DFT results

Crystal, Space group, Functional, Hyperbolic bandwidth [eV], avg. Im ε_inter for λ from 800 to 2500 nm
SrPtZn₂, R3m, r²SCAN, 0.00, 33
Ca5Zn4Ge, P4/mmm, r²SCAN, 0.00, 20
MgIrCuZn, Pmmm, r²SCAN, 0.00, 32
YZnGa, Imm2, r²SCAN, 0.00, 19
V₃GeN, Cmcm, r²SCAN, 0.00, 43
Zr2PS, R3m, r²SCAN, 0.00, 33
Ba₂Au₃ZnGe₄, P4̄m2, r²SCAN, 0.00, 26
Ta2Co3Ga, P63/mmc, r²SCAN, 0.00, 46
Y₆Bi₃As₂Te, C2/m, r2SCAN+rVV10, 0.00, 4.2
LiNi₃Si, Cmcm, r²SCAN, 0.00, 30
Na₂LiAs₂, C2/m, r²SCAN, 0.44, 3.5
Ca₂RhPt₄Ge₃, P4̄m2, r²SCAN, 0.00, 40
LaNiZn₄, P6̄m2, r²SCAN, 0.00, 40
MgAg₂Zn₂, P4/mbm, r²SCAN, 0.00, 51
Mg4Ag3Ga2, C2/m, r²SCAN, 0.00, 63
CaZnAl, Pnma, r²SCAN, 0.00, 29
La₂PdAu, P2₁/m, r²SCAN, 0.00, 26
La₃AgN, Cmcm, r2SCAN+rVV10, 0.00, 37
Y₄Ru₂Zn, R3̄m, r²SCAN, 0.00, 30
Ag7In2Ga2, C2/m, r²SCAN, 0.00, 61
Mg8NiAg2, C2/m, r²SCAN, 0.00, 37
CaPtAuAl2, P4/nmm, r²SCAN, 0.00, 49
Lu₃Ni₈Al, P6₃/mmc, r²SCAN, 0.00, 52
Y₂MgCu₂, Immm, r²SCAN, 0.00, 34